crystal & symmetry & system & method & remark & result \\
\hline
SiC (silicon carbide) & P6$_3$mc & O_i at a pure-edge threading dislocation with b = 1/3⟨11-20⟩, 4H crystal, dislocation running along [0001], b = 1/3⟨11-20⟩, plane of glide (1$\bar{1}$00), energetically preferred core of those found, line coverage of one defect per 10.1 Å & DFT (r2SCAN) & - & d$_{NN}$(O), bulk, q = 0 1.41 Å; net charge on the oxygen atom from Löwdin population analysis, for the bulk defect with total charge 0 -0.57 e; relaxation volume in the bulk, charge state 0 10.3 Å^3 \\
GaN (gallium nitride) & P6$_3$mc & O substituting for N at an undissociated basal screw dislocation, Burgers vector 1/3⟨11-20⟩, line along ⟨11-20⟩, core structure: shuffle set, in the middle of a six-membered ring, one defect per 12.7 Å of line & DFT (r2SCAN) & - & d$_{NN}$(O), bulk, q = +1 2.03 Å; net charge on the oxygen atom from Löwdin population analysis, for the bulk defect with total charge +1 -0.66 e \\
GaAs (gallium arsenide) & F$\bar{4}$3m & O substituting for As at the As-core Lomer edge dislocation, Burgers vector 1/2⟨110⟩, line along ⟨110⟩, glide plane (001), core structure: 5/7 ring, one defect per 16.0 Å of line & DFT (r2SCAN) & the crystal between the cell's cores is strongly sheared & d$_{NN}$(O), bulk, q = +1 2.01 Å; net charge on the oxygen atom from Löwdin population analysis, for the bulk defect with total charge +1 -0.67 e \\